reaction Mo(N(CH3)2)* + H* → Mo* + HN(CH3)2* on Mo/N-terminated β-Mo2N(001) by rev-vdW-DF2 (remark: this method missed its lab check; the saddle is only one stage's, and another may be higher; DFT didn't follow the whole path) -> activation barrier with respect to the separately adsorbed reactants 1.29 eV
reaction MoCp(CO)2(NO)* + O* → Mo(CO)2(NO)* + cyclo[CH(O)CHCHCHCH]* on Mo(111) by optB88-vdW//rev-vdW-DF2 (remark: the same calculation in rev-vdW-DF2 missed its lab check; only an estimate, as no saddle converged) -> activation barrier with respect to the separately adsorbed reactants 2.30 eV
reaction Ti(N(CH3)2)3Cp(NH)* + H* → Ti(N(CH3)2)2Cp(NH)* + HN(CH3)2* on N/Ti-terminated TiN(100) by rev-vdW-DF2 (remark: this method missed its lab check; a lower path, on which other bonds change too, may exist) -> activation barrier with respect to the separately adsorbed reactants 0.52 eV
the reaction Ir(CH2CHCHCH2)(Cp)* + O* → Ir(cyclo[CCHCHCHCH])(CH2CHCHCH2)* + OH* on Ir(111) by r²SCAN+rVV10//rev-vdW-DF2 (remark: the same calculation in rev-vdW-DF2 missed its lab check; a lower path, on which other bonds change too, may exist) -> activation barrier with respect to the separately adsorbed reactants 0.87 eV
the reaction Ir(acac)3* + H* → Ir(acac)2* + Hacac* on Al/Ir-terminated IrAl(110), Hacac: acetylacetone (enol), acac: acetylacetonate by optB88-vdW//rev-vdW-DF2 (remark: the same calculation in rev-vdW-DF2 missed its lab check; the path may rise further; only an estimate, as no saddle converged) -> activation barrier with respect to the separately adsorbed reactants 1.12 eV
reaction SiN(CH3)2* + H* → HN(CH3)2* + Si* on Si-terminated tetragonal MoSi2(112) by rev-vdW-DF2 (remark: this method missed its lab check; the saddle is only one stage's, and another may be higher; DFT didn't follow the whole path) -> activation barrier with respect to the separately adsorbed reactants 1.09 eV
surface step NH3* + F* ⟶ NH2* + HF* on Al3Ti(110) terminated by Al by rev-vdW-DF2 (remark: this method missed its lab check; a lower minimum lies just before the saddle) -> activation barrier with respect to the separately adsorbed reactants 1.44 eV
reaction Rh(acac)(CO)2* + O* → Rh(acac)(CO)* + CO2* on Rh(211), acac: acetylacetonate by optB88-vdW//rev-vdW-DF2 (remark: the same calculation in rev-vdW-DF2 missed its lab check; the path may rise further; only an estimate, as no saddle converged) -> activation barrier with respect to the separately adsorbed reactants 2.03 eV
reaction Ru(dmpd)* + O* → Ru(CH3C(CH)CHC(CH2)CH3)* + OH* on Ru(0001), dmpd: 2,4-dimethylpentadienyl by RPBE//rev-vdW-DF2 -> activation barrier with respect to the separately adsorbed reactants 1.64 eV
surface reaction OCHNCHO(ads) + O(ads) → OCHNCO(ads) + OH(ads) on Cu(111) by optB88-vdW//rev-vdW-DF2 (remark: the same calculation in rev-vdW-DF2 missed its lab check) -> activation barrier with respect to the separately adsorbed reactants 1.58 eV
Cl transfer from ScCp2Cl* to AlH(CH3)2* to form ScCp2* and AlH(CH3)2Cl* on Al/Sc-terminated Al3Sc(111) by optB88-vdW//rev-vdW-DF2 (remark: the same calculation in rev-vdW-DF2 missed its lab check; the path may rise further; only an estimate, as no saddle converged; further bonds break past the saddle) -> activation barrier with respect to the separately adsorbed reactants 0.68 eV
surface reaction Al(C2H5)3* + CoCl2* ⟶ Al(C2H5)3Cl* + CoCl* on the Al/Co-terminated CoAl(110) slab by rev-vdW-DF2 (remark: this method missed its lab check; only an estimate, as no saddle converged; the top lies below the separated reactants or products) -> activation barrier with respect to the separately adsorbed reactants -0.01 eV